HSE gives H2MgHgO2F2 (space group Pm) (remark: doubtful: it includes the strain energy of another functional's geometry) a mixing energy relative to HMgOF and HHgOF in the Pmn21 structure of 16.85 meV per atom.